An O atom (of a hydroxyl; neighbours Zn at 2.12 Å (which has 4 O), In at 2.25 Å (5 O), In at 2.40 Å (6 O); H at 0.970 Å; 0.97 Å from the defect) at interstitial H (charge +1; as a hydroxyl; nearest metals In at 2.8 Å, Zn at 2.9 Å, In at 3.0 Å, Zn at 3.0 Å and In at 3.1 Å) in underdense amorphous InGaZnO4 of density 5.24 g/cm³ was studied in r²SCAN ΔSCF (remark: a learned potential made the glass; includes a lasting rearrangement of the glass; without the cell's charged background, about 0.2 eV higher per unit of positive charge), where its O 1s BE shift vs. mean O BE of the defect-free film equals 0.66 eV.